First-principles data

Within r2SCAN, Mo1 Pt2 in Immm is found to have a shear modulus of 146 GPa and a Young's modulus of 377 GPa. Cr3Si-type V3Ge was studied in PBEsol, where its shear modulus equals 49 GPa and its Young's modulus equals 135 GPa.